First-principles data

Formula; System; Theory; Remark; Result
amorphous In-Zn oxide (In:Zn = 1:2); O atom (bonded to 3 Zn at 1.91 to 2.00 Å), defect-free, quenched sample 4; LAK on r2SCAN geometries; "such values missed their lab check; a learned potential made the glass"; NQCC C_Q for ¹⁷O 1.88 MHz
clean germanium (001) surface with a 2×1 reconstruction; "reaction B(CH3)3(g) → B(CH3)2* + CH3* (dissociative adsorption; the two halves go to the two atoms of one dimer) at whichever two nearby dimer atoms give the lowest path (bare Ge and bare Ge), 2.56 nm² cell"; r2SCAN+rVV10; -; "R(B-Ge) in the transition-state geometry, new bond 2.30 Å; R(C-Ge) in the transition-state geometry, new bond 2.17 Å; d(B–C) at the TS (bond cleaved) 1.94 Å; lower bound on the TS imaginary frequency 270 cm⁻¹"
amorphous ternary oxide containing indium and gallium in a mole ratio of 1 to 5; "In atom (with a share of the trapped electrons; neighbours O at 2.11, 2.19, 2.24 and 2.30 Å; nearest metal Ga at 2.62 Å; 3.51 Å from the defect) at an O vacancy holding one H (charge -1; as H on metal; the missing O was bonded to 3 Ga; nearest metals Ga at 1.9 Å, Ga at 2.1 Å, Ga at 2.2 Å, Ga at 3.2 Å and Ga at 3.3 Å)"; LAK ΔSCF on r2SCAN geometries; "not checked against measurements; a learned potential made the glass; metals trap two of the electrons, and in HSE06 such forms are almost never as stable as charge +1; without the cell's charged background, about 0.2 eV higher per unit of positive charge"; In 3d chemical shift in binding energy, referenced to the average of all In sites in the defect-free film -0.82 eV
2H-MoSe2 (P63/mmc) with O on 1% of the Se sites (3.2×10²⁰ cm⁻³); bulk layered crystal, periodic array of neutral dopants, at the undoped r2SCAN+rVV10 lattice, no spin-orbit coupling; LAK on r2SCAN+rVV10 geometries; not checked against measurements; impurity scattering potential for electrons (rms matrix element times cell volume) at q = 0.76 Å⁻¹ and 0.00 eV from the conduction band edge 18 eV Å³